Calculated properties

r²SCAN run on Cu2NiS2 (P-421m) finished: crystal density = 5.66 g/cc, energy above the convex hull of competing phases = 22 meV per atom, cohesion energy = 3.98 eV per atom, electronic density of states at the Fermi level N(EF) = 0.16 per eV per atom